With constrained RPA (on r2SCAN's bands without spin), we obtain for Li2RuNbO6 (space group R-3, No. 148) an intra-atomic exchange parameter J_cRPA for the frontier d states of 0.26 eV, a frontier d-band interaction-to-bandwidth ratio U/W (cRPA) of 1.52 and a Hubbard parameter U of the frontier d bands in the constrained random-phase approximation of 2.9 eV.
With r2SCAN+U+rVV10, we obtain for BiTiO3 (space group P4mm, No. 99) a heat of formation of -2.26 eV/atom.